Relaxed structures from a DFT study of the aqueous cleavage of the Si-Br bond of Si(SiH3)3-Br (a cluster model of silicon after a halogen's etch) by HF2⁻; 6 further explicit waters

They can include metastable forms and fragments. Learned potentials proposed many of the starting structures.

The reactants' complex (1 Br, 2 F, 22 H, 6 O and 4 Si atoms, charge -1, singlet), relaxed in B3LYP-D4 in a continuum of water:
35
pbc="F F F"
Si 3.269 -0.21 -0.454
Si 2.025 0.397 -2.346
Si 1.07 2.537 -2.287
Si 0.75 -1.294 -3.347
Br 3.69 0.597 -4.026
F 0.338 0.263 -0.521
F -1.969 0.523 -0.781
O -2.817 -1.806 0.617
O -2.428 1.763 1.756
O -2.577 -0.651 3.149
O -0.023 -2.215 0.664
O 0.128 -0.934 3.151
O 0.385 1.559 1.898
H 2.769 -1.488 0.113
H 4.703 -0.386 -0.802
H 3.166 0.847 0.585
H -0.392 2.459 -2.536
H 1.671 3.415 -3.326
H 1.298 3.161 -0.959
H -0.476 -1.637 -2.585
H 1.589 -2.515 -3.48
H 0.356 -0.851 -4.712
H -0.946 0.412 -0.694
H -2.68 -1.014 0.063
H -2.854 -1.451 1.534
H -2.413 1.424 0.842
H -2.59 0.963 2.305
H -1.604 -0.797 3.293
H -3.017 -0.863 3.985
H 0.212 -1.39 0.19
H -1.006 -2.22 0.629
H 0.149 -1.487 2.334
H 0.305 -0.026 2.808
H -0.577 1.764 1.925
H 0.497 1.152 1.013

The products' complex (1 Br, 2 F, 22 H, 6 O and 4 Si atoms, charge -1, singlet), relaxed in B3LYP-D4 in a continuum of water:
35
pbc="F F F"
Si 3.845 0.945 2.7
Si 1.818 0.851 1.51
Si 1.693 2.633 -0.021
Si -0.019 0.789 2.988
Br -2.658 0.529 -3.858
F 1.845 -0.579 0.666
F -2.14 -1.906 0.417
O -2.642 -2.439 -2.176
O -1.062 0.18 -0.007
O 0.123 -2.902 -2.324
O -2.857 1.879 -0.858
O 0.197 -0.157 -2.237
O 0.291 -3.032 0.476
H 5.013 0.933 1.78
H 3.959 -0.203 3.637
H 3.858 2.21 3.482
H 2.707 2.468 -1.096
H 1.997 3.874 0.74
H 0.347 2.759 -0.631
H -0.582 -0.584 3.015
H 0.448 1.137 4.358
H -1.07 1.759 2.595
H -1.575 -0.753 0.209
H -2.539 -2.231 -1.216
H -2.706 -1.568 -2.621
H -0.519 0.033 -0.862
H -1.755 0.874 -0.251
H 0.282 -3.048 -1.362
H -0.86 -2.852 -2.384
H -2.866 1.594 -1.804
H -2.536 2.795 -0.874
H -0.531 0.088 -2.851
H 0.271 -1.142 -2.327
H -0.629 -2.675 0.528
H 0.853 -2.26 0.657

An intermediate (1 Br, 2 F, 22 H, 6 O and 4 Si atoms, charge -1, singlet), relaxed in B3LYP-D4 in a continuum of water:
35
pbc="F F F"
Si 3.191 -1.382 1.702
Si 1.241 -0.167 2.149
Si 1.334 2.147 1.807
Si -0.15 -0.934 3.868
Br 2.821 0.604 4.428
F 0.287 -0.637 0.764
F -3.428 -1.309 -1.192
O -2.068 -0.917 -3.569
O 0.352 -2.24 -3.267
O -2.335 0.13 0.377
O -0.838 1.425 -3.015
O -2.071 2.496 -0.838
O 1.214 -0.054 -1.836
H 4.364 -0.487 1.527
H 3.03 -2.151 0.432
H 3.486 -2.364 2.776
H 2.731 2.618 1.624
H 0.712 2.894 2.93
H 0.583 2.514 0.569
H 0.523 -1.963 4.701
H -0.604 0.178 4.74
H -1.373 -1.567 3.287
H -2.947 -0.688 -0.507
H -1.266 -1.486 -3.482
H -2.59 -1.095 -2.759
H 0.33 -3.016 -2.687
H 0.738 -1.514 -2.714
H -1.419 -0.179 0.531
H -2.242 1.036 -0.039
H -0.688 1.94 -3.822
H -1.345 0.613 -3.294
H -1.615 2.196 -1.665
H -1.404 3.014 -0.361
H 0.89 -0.22 -0.932
H 0.557 0.565 -2.23

The products' complex (1 Br, 2 F, 22 H, 6 O and 4 Si atoms, charge -1, singlet), relaxed in B3LYP-D4 in a continuum of water:
35
pbc="F F F"
Si -2.536 2.713 -0.6
Si -0.691 1.561 0.287
Si 1.33 1.93 -0.85
Si -1.192 -0.592 1.075
Br -1.162 0.032 -2.344
F -0.408 2.4 1.754
F 0.232 -4.243 -0.368
O -1.463 -3.235 -1.811
O -2.622 2.658 3.534
O 1.612 1.006 3.34
O 1.756 -1.501 -2.975
O 2.95 -0.556 1.473
O 2.413 -2.446 -0.443
H -2.222 3.331 -1.914
H -2.918 3.811 0.335
H -3.715 1.823 -0.751
H 2.228 2.732 0.031
H 2.04 0.681 -1.202
H 1.092 2.721 -2.085
H -2.543 -1.02 0.632
H -1.195 -0.569 2.565
H -0.193 -1.592 0.638
H -1.359 -2.265 -1.956
H -1.443 -3.632 -2.698
H -0.453 -3.816 -0.966
H -3.278 3.096 2.972
H -1.827 2.604 2.973
H 0.953 1.561 2.89
H 2.003 0.45 2.629
H 0.911 -1.02 -2.838
H 1.518 -2.259 -3.53
H 3.6 0.012 1.034
H 2.688 -1.216 0.783
H 2.21 -2.083 -1.337
H 1.686 -3.076 -0.278
